{"formula": "TiAlW4", "sg": "Cmmm", "case": "1 + 1 superlattice", "xc": "EAM (force field)", "average volume per atom [Å^3/atom]": 16.6}
{"formula": "MoSeTe", "case": "sheet, two layers, turned 180°, Se over Mo", "xc": "HSE06", "theoretical VBM–CBM gap [eV]": 1.16}
{"formula": "TaNbMo₂S₈", "sg": "Pm, monoclinic", "case": "1 + 1 superlattice", "xc": "optB88-vdW", "theoretical VBM–CBM gap [eV]": 0.00}
{"formula": "ordered In₀.₅Ga₀.₅S", "case": "sheet", "xc": "LAK", "theoretical Eg^dir [eV]": 2.910}
{"formula": "Sc2In2AlGaN6", "sg": "Cm", "case": "1 + 1 superlattice", "xc": "GGA-PBE", "average volume per atom [Å^3/atom]": 13.8}
{"formula": "PdNiSTe", "sg": "P3m1, trigonal", "xc": "GGA-PBE", "electronic density of states near the Fermi level (within about 0.4 eV) [states/eV per atom]": 0.594}
{"formula": "HfCrCN", "sg": "P3m1, trigonal", "xc": "GGA-PBEsol", "remark": "not the ground state", "E_form [eV atom⁻¹]": -0.46}
{"formula": "CuPt-ordered GaP₀.₅As₀.₅", "measured": "GaP0.5As0.5 (alloy, F-43m): band gap 2.05 eV", "xc": "HSE06@PBE", "theoretical VBM–CBM gap [eV]": 1.81}